DFT results

Ba3SrCa4Sn4 (space group Pm) was studied in PET-OMat-S (machine-learned potential), where its ΔEf equals -0.68 eV per atom.

Within DFT-PBEsol, Hg2Zn3MgTe2Se4 (space group Cm) is found to have a ΔEf of -0.48 eV per atom.

TaV5 (space group P-3m1) was studied in revTPSS (remark: doubtful: it includes the strain energy of another functional's geometry), where its ΔEf equals 0.04 eV per atom.

In3AgSbAsSe2 (space group Pm) (periodic 2/2 multilayer) was studied in SOGGA, where its ΔEf equals -0.18 eV per atom.

Cr2B (space group I4/mcm) was studied in DFT-PBEsol, where its ΔEf equals -0.42 eV per atom.

ScLuSe2 (space group P-3m1) (periodic 4/4 multilayer) was studied in PET-MAD-S 1.6 (machine-learned potential), where its ΔEf equals -1.82 eV per atom.

Within PBEsol+D3, Al2SeSBr2 (space group Pm) (remark: doubtful: it includes the strain energy of another functional's geometry) is found to have a ΔEf of -1.14 eV per atom.

alpha-PtO2 (space group P-3m1) was studied in DFT-r2SCAN (remark: doubtful: it includes the strain energy of another functional's geometry), where its ΔEf equals -0.57 eV per atom. Experiment gives PtO2 (phase not stated) a formation enthalpy of -134 kJ/mol (298 K).